{"formula": "amorphous SiO2 with 4.1 nm⁻² Si-CH3", "case": "one impact of a neutral 25 eV Ar atom, incident normally, aimed 0.1 Å from the middle of the widest space between the top atoms, path passing O 1.7 Å below the top at 1.83 Å and O 2.5 Å below the top at 1.53 Å, slab at 0 K", "xc": "PBEsol molecular dynamics", "remark": "not checked against measurements; one trajectory, not a mean; a learned potential made the glass", "number of the slab's bonds left broken": 0.00}
{"formula": "Sn_4 cluster on Ru(0001) fully covered with H occupying the fcc hollow sites", "case": "unreacted with the surface", "xc": "r2SCAN+rVV10", "remark": "this method missed its lab check; the heaped form may be barely stable, or a saddle", "energy of the heaped or upright form less the flat-lying form [eV]": 1.90}
{"formula": "cubic Y2O3", "sg": "Ia-3", "case": "interstitial O, net spin 1 μB at charge -1 and 0 μB at charge -2", "xc": "HISS", "remark": "one charge is never the lowest (negative U); the host also self-traps holes; such values missed their lab check", "vertical emission energy if radiative (hole capture at charge -2) [eV]": 0.70, "vertical photoionization energy (hole release from charge -1) [eV]": 3.97}
{"formula": "interstitial O near the a-HfO2/a-Al2O3 interface", "case": "in amorphous HfO2, 3.1 Å away from interface 1, relaxed coordination 2 × Hf + 1 × O in charge state +2 and 3 × Hf in charge state -2", "xc": "HSE06", "remark": "one site in one model; includes a wider rearrangement of the stack; the defect moves or rebonds away from this site; not converged with the cell's size; this method missed its lab check", "transition level above valence band of amorphous HfO2 (0/-2) [eV]": 1.50, "transition level below conduction band of amorphous HfO2 (0/-2) [eV]": 4.05, "transition level above valence band of amorphous Al2O3 (0/-2) [eV]": 1.67, "transition level below conduction band of amorphous Al2O3 (0/-2) [eV]": 3.77}
{"formula": "zircon (ZrSiO4)", "case": "aluminum on the silicon site neighboring yttrium on the zirconium site, charge -1, spin 1/2, about Cs symmetry, nucleus: Zr with 8 O at 2.11 to 2.28 Å, 2.28 Å from the atom with the most spin", "xc": "DD-PBE0 on HSE06 geometries", "remark": "the isotropic part lacks core polarization", "axial ⁹¹Zr hyperfine coupling b (A∥ = a + 2b) [MHz]": 0.40}
{"formula": "cubic Al", "sg": "No. 225", "case": "randomly placed Zn atoms on Al sites, mean over directions with stationary atoms, 25.0 defects for every 100 sites of the host lattice", "xc": "r2SCAN + Kubo-Greenwood on PBEsol geometries", "residual resistivity [μΩ cm]": 3.9, "residual resistivity per defect concentration [μΩ cm per % of sites]": 0.16}
{"formula": "4H-SiC", "sg": "No. 186", "case": "vanadium on the silicon site neighboring the hydrogen interstitial, 4H polytype, charge -2, spin 1, on the quasi-cubic site of Si, about Cs symmetry, nucleus: Si with 4 C at 1.82 to 1.90 Å, 3.11 Å from the atom with the most spin, mean of 2 alike", "xc": "DD-PBE0 on HSE06 geometries", "net spin on the atom (in its Voronoi cell) [electrons]": 0.010}
{"formula": "bare tetragonal SrTiO3(001), SrO-ended", "case": "ordered monolayer of the phosphonic acid C12H27O3P (R-PO(OH)2 → RPO3H* + H*, R = dodecyl, H* on a surface anion), areal density 3.3 nm⁻², 1-molecule supercell", "xc": "rev-vdW-DF2", "remark": "this kind of calculation missed its lab check; such changes were mostly too negative; protons moved, so the layer isn't quite the equation's product; includes a rearrangement of the surface", "change in work function on coating (the step in the vacuum level, with no band bending) [eV]": 1.53}
{"formula": "sphalerite-type CdTe", "case": "arsenic on the tellurium site neighboring phosphorus on the tellurium site, charge +2, C1 symmetry, local vibrational mode: the highest of 5 found about its light atoms, mainly a stretch of As-P", "xc": "RPBE at r2SCAN's lattice", "remark": "the defect has a further local mode, which wasn't calculated", "harmonic wavenumber (64-site cell, one k-point) [cm-1]": 326}
{"formula": "Mo diffusion along the Σ3 (111)[1-10] symmetric tilt grain boundary in fcc Ir", "xc": "RPBE", "remark": "the same calculation in r2SCAN missed its lab check", "migration barrier of the pair of substitutional Mo and a vacancy on Ir sites (along [1-10]) [eV]": 2.52, "migration barrier of the pair of substitutional Mo and a vacancy on Ir sites (along [11-2]) [eV]": 2.52}
{"formula": "single Ti adatom at a triangular-microfacet step edge (B step) on the (111) face of Pd", "xc": "transition-state theory on RPBE with PBEsol's prefactor", "remark": "the same calculation in r2SCAN+rVV10 missed its lab check on barriers; the adatom is metastable, as it's lower once it enters or rearranges the surface; the saddle is unconfirmed; the slab's magnetism may be an artefact; the prefactor is assumed, and may be tenfold off; only a scale, as the barrier is under 3 kT", "rate per path of descending the step by exchange (100 °C) [s⁻¹]": 3.3e+11, "rate per path of descending the step by exchange (250 °C) [s⁻¹]": 6.7e+11, "rate per path of descending the step by exchange (400 °C) [s⁻¹]": 9.9e+11}
{"formula": "monoclinic HfO2", "case": "carbon on the oxygen site neighboring tungsten on the hafnium site, charge +1, spin 1/2, on the O site with 4 Hf at a mean 2.20 Å, about C1 symmetry, nucleus: Hf with 6 O at 2.03 to 2.23 Å and 1 C at 2.44 Å, 2.44 Å from the atom with the most spin", "xc": "HSE06", "remark": "hardly checked against measurements for such a metal; this charge is never the stable one; the isotropic part lacks core polarization", "principal ¹⁷⁷Hf hyperfine value (smallest in size) [MHz]": 31.2, "principal ¹⁷⁷Hf hyperfine value (middle in size) [MHz]": 32.2, "principal ¹⁷⁷Hf hyperfine value (largest in size) [MHz]": 56.0}
{"formula": "the reaction AlHI* → AlH* + I* on Al/Cu-terminated η2-CuAl(001) (axes b < c < a)", "xc": "rev-vdW-DF2", "remark": "this method missed its lab check", "activation barrier from the adsorbed reactant [eV]": 0.26}
{"formula": "α-Al2O3", "case": "chlorine on the oxygen site neighboring silicon on the aluminum site, charge 0, C1 symmetry, atom: the defect's Si, with 3 O as neighbours", "xc": "HSE06 at r2SCAN's lattice", "single-atom (Einstein) wavenumber (stiffest axis, with all other atoms held) [cm-1]": 559}
{"formula": "amorphous indium-gallium oxide (1:5 In:Ga)", "case": "Ga atom (bonded to 5 O; 2.36 Å from the defect) at an O vacancy holding one H (charge +1; as H on metal; the missing O was bonded to 3 Ga; nearest metals Ga at 1.9 Å, Ga at 2.1 Å, Ga at 2.4 Å, Ga at 3.4 Å and Ga at 3.6 Å)", "xc": "LAK on r2SCAN geometries", "remark": "such values missed their lab check; a learned potential made the glass; includes a lasting rearrangement of the glass", "quadrupole coupling C_Q of ⁷¹Ga [MHz]": 32.9}
{"formula": "the reaction C2H5* → CH3* + CH2* on Si/Ti-terminated C54-TiSi2(131) (axes a < b < c)", "xc": "harmonic transition-state theory on optB88-vdW//rev-vdW-DF2", "remark": "the same calculation in rev-vdW-DF2 missed its lab check on barriers", "log10 of the forward rate constant in s⁻¹ (200 °C)": 2.9, "log10 of the forward rate constant in s⁻¹ (300 °C)": 4.8, "log10 of the forward rate constant in s⁻¹ (400 °C)": 6.2, "log10 of the backward rate constant in s⁻¹ (300 °C, per site at unit coverages)": 2.6}